tantalum nitride (TaN) (P-6m2, no. 187), free-standing (0001) slab, 0.72 nm thick,, 5 atomic layers, Ta-terminated on both sides, ordered N adlayer of 6.7 atoms/nm² on the top surface, T = 300 K, transport along [11-20] / RPBE on rescaled r2SCAN geometries (remark: not checked against measurements) / width-normalized ballistic conductance 7.02 G₀/nm / ballistic Landauer conductance per cross-sectional area G/A 0.747 ×10¹⁵ S/m² / area-normalized ballistic conductance relative to bulk 18.1 / conductivity relative to bulk at the same constant relaxation time 15.5
molybdenum (Mo) (Im-3m, no. 229), free-standing (100) slab, 0.63 nm thick,, 4 layers of atoms, upper face decorated with ordered nitrogen adatoms (10.1 nm⁻²), J ∥ [001], T = 300 K / r2SCAN (remark: not checked against measurements; magnetic here, unlike the bulk, perhaps spuriously; functionals differ widely on its moments) / ballistic Landauer conductance per unit width at μ − E_F = -0.2 eV 7.93 G₀/nm / ballistic Landauer conductance per unit width at μ − E_F = -0.1 eV 8.13 G₀/nm / ballistic Landauer conductance per unit width at μ − E_F = +0.1 eV 9.02 G₀/nm / ballistic Landauer conductance per unit width at μ − E_F = +0.2 eV 9.41 G₀/nm
rhodium silicide (RhSi) (P213, no. 198), free-standing (111) slab, 0.81 nm thick,, Rh-terminated upper face with the next Si layer 0.81 Å below the cut, dissimilar lower face, 12 atomic layers, I ∥ [1-21] at 300 K / PBEsol + non-self-consistent spin-orbit coupling on rescaled r2SCAN geometries (remark: not checked against measurements; very sensitive to the Fermi level) / ballistic Landauer conductance per unit width at μ − E_F = -0.2 eV 2.67 G₀/nm / ballistic Landauer conductance per unit width at μ − E_F = -0.1 eV 3.56 G₀/nm / ballistic Landauer conductance per unit width at μ − E_F = +0.1 eV 1.13 G₀/nm / ballistic Landauer conductance per unit width at μ − E_F = +0.2 eV 0.120 G₀/nm
cobalt monosilicide (CoSi) (P213, no. 198), free-standing (100) slab, 0.66 nm thick,, 12-atomic-layer slab, both sides Co/Si-terminated and cleaved 0.87 Å above the next Co/Si plane, top side covered by an ordered F overlayer (5.2 atoms nm⁻²), at 300 K, current parallel to the more conductive in-plane <100> axis / RPBE on rescaled r2SCAN geometries (remark: not checked against measurements; functionals differ widely on its moments) / width-normalized ballistic conductance 2.27 G₀/nm / ballistic Landauer conductance per cross-sectional area G/A 0.263 ×10¹⁵ S/m² / area-normalized ballistic conductance relative to bulk 3.50 / conductivity relative to bulk at the same constant relaxation time 3.83 / majority-spin fraction of the ballistic conductance 90 %
titanium disilicide (TiSi2) (Fddd, no. 70), free-standing (111) slab, 0.87 nm thick,, cell axes a, b, c in order of increasing length, atomic layers: 14, termination: Si on both faces, unrelaxed outermost Si–Si interlayer spacing: 0.28 Å, temperature: 300 K, transport direction: [1-10] / RPBE on rescaled r2SCAN geometries (remark: not checked against measurements; partly reconstructed from the ideal cut) / width-normalized ballistic conductance 5.08 G₀/nm / ballistic Landauer conductance per cross-sectional area G/A 0.449 ×10¹⁵ S/m² / area-normalized ballistic conductance relative to bulk 0.732 / conductivity relative to bulk at the same constant relaxation time 0.382
IrAl (Pm-3m, no. 221), free-standing (100) slab, 0.75 nm thick,, 5 atomic layers, Al-terminated on both sides, T = 300 K, transport along [010] / RPBE on rescaled r2SCAN geometries (remark: not checked against measurements) / width-normalized ballistic conductance 5.08 G₀/nm / ballistic Landauer conductance per cross-sectional area G/A 0.520 ×10¹⁵ S/m² / area-normalized ballistic conductance relative to bulk 1.51 / conductivity relative to bulk at the same constant relaxation time 0.883 / max(G_up, G_down)/G_total in the ballistic limit 50 %
tungsten carbide (WC) (P-6m2, no. 187), free-standing (11-20) slab, 0.73 nm thick,, 5-layer slab at 300 K, current in the [0001] direction / RPBE on rescaled r2SCAN geometries (remark: not checked against measurements; functionals differ widely on its moments) / ballistic Landauer conductance per unit width at μ − E_F = -0.2 eV 4.02 G₀/nm / ballistic Landauer conductance per unit width at μ − E_F = -0.1 eV 3.78 G₀/nm / ballistic Landauer conductance per unit width at μ − E_F = +0.1 eV 6.46 G₀/nm / ballistic Landauer conductance per unit width at μ − E_F = +0.2 eV 6.68 G₀/nm
cobalt disilicide (CoSi2) (Fm-3m, no. 225), free-standing (111) slab, 2.45 nm thick,, 24-atomic-layer slab, both surfaces Si-terminated, unrelaxed spacing of 0.77 Å to the subsurface Co layer, T = 300 K, transport along [10-1] / RPBE on rescaled r2SCAN geometries (remark: not checked against measurements) / width-normalized ballistic conductance 23.9 G₀/nm / ballistic Landauer conductance per cross-sectional area G/A 0.746 ×10¹⁵ S/m² / area-normalized ballistic conductance relative to bulk 0.952 / conductivity relative to bulk at the same constant relaxation time 0.764
Al3Sc (Pm-3m), free-standing 0.61 nm thick (100) film, 3 atomic layers, both faces Al-terminated, with 6 O atoms/nm² adsorbed in an ordered layer on the top face, 300 K, current along [011] / RPBE on rescaled r2SCAN geometries (remark: not checked against measurements) / ballistic Landauer conductance per unit width at μ − E_F = -0.2 eV 4.28 G₀/nm / ballistic Landauer conductance per unit width at μ − E_F = -0.1 eV 4.22 G₀/nm / ballistic Landauer conductance per unit width at μ − E_F = +0.1 eV 3.35 G₀/nm / ballistic Landauer conductance per unit width at μ − E_F = +0.2 eV 3.81 G₀/nm
ruthenium aluminide (RuAl) (Pm-3m, no. 221), free-standing (110) slab, 0.63 nm thick,, 3 layers of atoms, upper face decorated with ordered oxygen adatoms (7.9 nm⁻²), J ∥ [001], T = 300 K / PBEsol on rescaled r2SCAN geometries (remark: not checked against measurements; functionals differ widely on its moments) / ballistic Landauer conductance per unit width at μ − E_F = -0.2 eV 11.4 G₀/nm / ballistic Landauer conductance per unit width at μ − E_F = -0.1 eV 10.7 G₀/nm / ballistic Landauer conductance per unit width at μ − E_F = +0.1 eV 9.00 G₀/nm / ballistic Landauer conductance per unit width at μ − E_F = +0.2 eV 8.35 G₀/nm
copper dialuminide (CuAl2) (I4/mcm, no. 140), free-standing (100) slab, 1.7 nm thick,, 17-layer slab, Al-terminated on both sides, outermost Al–Al interlayer spacing 1.09 Å before relaxation, transport along [001] at 300 K / r2SCAN (remark: not checked against measurements) / width-normalized ballistic conductance 19.5 G₀/nm / ballistic Landauer conductance per cross-sectional area G/A 0.888 ×10¹⁵ S/m² / area-normalized ballistic conductance relative to bulk 0.797 / conductivity relative to bulk at the same constant relaxation time 0.655
tungsten (W) (Im-3m, no. 229), free-standing (110) slab, 2.92 nm thick,, 13-layer slab at 300 K, current in the [001] direction / PBEsol on rescaled r2SCAN geometries (remark: not checked against measurements) / ballistic Landauer conductance per unit width at μ − E_F = -0.2 eV 36.9 G₀/nm / ballistic Landauer conductance per unit width at μ − E_F = -0.1 eV 37.3 G₀/nm / ballistic Landauer conductance per unit width at μ − E_F = +0.1 eV 42.9 G₀/nm / ballistic Landauer conductance per unit width at μ − E_F = +0.2 eV 45.8 G₀/nm
molybdenum phosphide (MoP) (P-6m2, no. 187), free-standing (11-20) slab, 1.78 nm thick,, 11-layer slab at 300 K, current in the [1-100] direction / PBEsol on rescaled r2SCAN geometries (remark: not checked against measurements; functionals differ widely on its moments) / width-normalized ballistic conductance 8.51 G₀/nm / ballistic Landauer conductance per cross-sectional area G/A 0.373 ×10¹⁵ S/m² / area-normalized ballistic conductance relative to bulk 0.602 / conductivity relative to bulk at the same constant relaxation time 0.269
MoSi2 (I4/mmm), free-standing 1.17 nm thick (001) film, 9 atomic layers, both faces Si-terminated and cut 1.29 Å above the next Mo layer, with 9.7 F atoms/nm² adsorbed in an ordered layer on the top face, 300 K, current along [010] / PBEsol on rescaled r2SCAN geometries (remark: not checked against measurements) / ballistic Landauer conductance per unit width at μ − E_F = -0.2 eV 6.21 G₀/nm / ballistic Landauer conductance per unit width at μ − E_F = -0.1 eV 5.51 G₀/nm / ballistic Landauer conductance per unit width at μ − E_F = +0.1 eV 6.06 G₀/nm / ballistic Landauer conductance per unit width at μ − E_F = +0.2 eV 6.18 G₀/nm
nickel disilicide (NiSi2) (Fm-3m, no. 225), free-standing (100) slab, 0.45 nm thick,, 3 atomic layers, Si-terminated on both sides, T = 300 K, transport along [001] / RPBE on rescaled r2SCAN geometries (remark: not checked against measurements) / ballistic Landauer conductance per unit width at μ − E_F = -0.2 eV 8.42 G₀/nm / ballistic Landauer conductance per unit width at μ − E_F = -0.1 eV 8.67 G₀/nm / ballistic Landauer conductance per unit width at μ − E_F = +0.1 eV 8.52 G₀/nm / ballistic Landauer conductance per unit width at μ − E_F = +0.2 eV 8.33 G₀/nm
nickel monoaluminide (NiAl) (Pm-3m, no. 221), free-standing (110) slab, 1.21 nm thick,, 6 layers of atoms, upper face decorated with ordered oxygen adatoms (8.6 nm⁻²), J ∥ [1-10], T = 300 K / PBEsol on rescaled r2SCAN geometries (remark: not checked against measurements) / ballistic Landauer conductance per unit width at μ − E_F = -0.2 eV 8.18 G₀/nm / ballistic Landauer conductance per unit width at μ − E_F = -0.1 eV 8.06 G₀/nm / ballistic Landauer conductance per unit width at μ − E_F = +0.1 eV 8.10 G₀/nm / ballistic Landauer conductance per unit width at μ − E_F = +0.2 eV 8.70 G₀/nm
Au (Fm-3m), free-standing 0.24 nm thick (111) film, 1 atomic layer, 300 K, current along [10-1] / RPBE on rescaled r2SCAN geometries (remark: not checked against measurements) / ballistic Landauer conductance per unit width at μ − E_F = -0.2 eV 2.96 G₀/nm / ballistic Landauer conductance per unit width at μ − E_F = -0.1 eV 3.01 G₀/nm / ballistic Landauer conductance per unit width at μ − E_F = +0.1 eV 3.08 G₀/nm / ballistic Landauer conductance per unit width at μ − E_F = +0.2 eV 3.11 G₀/nm
cobalt aluminide (CoAl) (Pm-3m, no. 221), free-standing (110) slab, 1.2 nm thick,, 6 layers of atoms, upper face decorated with ordered fluorine adatoms (8.9 nm⁻²), J ∥ [001], T = 300 K / r2SCAN on rescaled PBEsol geometries (remark: not checked against measurements) / ballistic Landauer conductance per unit width at μ − E_F = -0.2 eV 11.2 G₀/nm / ballistic Landauer conductance per unit width at μ − E_F = -0.1 eV 9.94 G₀/nm / ballistic Landauer conductance per unit width at μ − E_F = +0.1 eV 7.88 G₀/nm / ballistic Landauer conductance per unit width at μ − E_F = +0.2 eV 7.76 G₀/nm
Ta (Im-3m), free-standing 0.94 nm thick (110) film, 4 atomic layers, 300 K, current along [001] / r2SCAN (remark: not checked against measurements) / width-normalized ballistic conductance 18.2 G₀/nm / ballistic Landauer conductance per cross-sectional area G/A 1.51 ×10¹⁵ S/m² / area-normalized ballistic conductance relative to bulk 0.858 / conductivity relative to bulk at the same constant relaxation time 0.807
aluminum (Al) (Fm-3m, no. 225), free-standing (111) slab, 1.15 nm thick,, 5 layers of atoms, upper face decorated with ordered nitrogen adatoms (7.3 nm⁻²), J ∥ [1-21], T = 300 K / RPBE on rescaled r2SCAN geometries (remark: not checked against measurements) / ballistic Landauer conductance per unit width at μ − E_F = -0.2 eV 11.1 G₀/nm / ballistic Landauer conductance per unit width at μ − E_F = -0.1 eV 12.1 G₀/nm / ballistic Landauer conductance per unit width at μ − E_F = +0.1 eV 12.6 G₀/nm / ballistic Landauer conductance per unit width at μ − E_F = +0.2 eV 12.0 G₀/nm
ruthenium (Ru) (P63/mmc, no. 194), free-standing (0001) slab, 0.64 nm thick,, 3 layers of atoms, upper face decorated with ordered chlorine adatoms (7.9 nm⁻²), J ∥ [11-20], T = 300 K / r2SCAN (remark: not checked against measurements; the adsorbed atoms are so close that they probably repel and overlap) / ballistic Landauer conductance per unit width at μ − E_F = -0.2 eV 10.9 G₀/nm / ballistic Landauer conductance per unit width at μ − E_F = -0.1 eV 11.4 G₀/nm / ballistic Landauer conductance per unit width at μ − E_F = +0.1 eV 12.0 G₀/nm / ballistic Landauer conductance per unit width at μ − E_F = +0.2 eV 12.2 G₀/nm
copper (Cu) (Fm-3m, no. 225), free-standing (111) slab, 4.95 nm thick,, 24-layer slab at 300 K, current in the [10-1] direction / RPBE on rescaled r2SCAN geometries (remark: not checked against measurements) / width-normalized ballistic conductance 72.3 G₀/nm / ballistic Landauer conductance per cross-sectional area G/A 1.10 ×10¹⁵ S/m² / area-normalized ballistic conductance relative to bulk 0.984 / conductivity relative to bulk at the same constant relaxation time 0.933
NiSi (Pnma), free-standing 1.67 nm thick (001) film, 24 atomic layers, both faces Si-terminated and cut 0.59 Å above the next Ni layer, 300 K, current along [100] / RPBE on rescaled r2SCAN geometries (remark: not checked against measurements; a slightly lower magnetic state may exist) / width-normalized ballistic conductance 10.5 G₀/nm / ballistic Landauer conductance per cross-sectional area G/A 0.480 ×10¹⁵ S/m² / area-normalized ballistic conductance relative to bulk 0.753 / conductivity relative to bulk at the same constant relaxation time 0.562
iridium (Ir) (Fm-3m, no. 225), free-standing (100) slab, 0.77 nm thick,, 4-layer slab at 300 K, current in the [001] direction / PBEsol + non-self-consistent spin-orbit coupling on rescaled r2SCAN geometries (remark: not checked against measurements) / ballistic Landauer conductance per unit width at μ − E_F = -0.2 eV 15.8 G₀/nm / ballistic Landauer conductance per unit width at μ − E_F = -0.1 eV 16.8 G₀/nm / ballistic Landauer conductance per unit width at μ − E_F = +0.1 eV 17.6 G₀/nm / ballistic Landauer conductance per unit width at μ − E_F = +0.2 eV 15.9 G₀/nm